First-principles data

ordered Ge0.75Si0.25 in P63mc, (10-10) surface plane, 10.4-Å-thick slab passivated with hydrogen by PBE => computed band gap 0.8 eV
Ti3GeO8 in P2/m, neutral O vacancy (site 4 of 4), 48-atom cell, from the pure elements by PBE => formation energy E_f 4.3 eV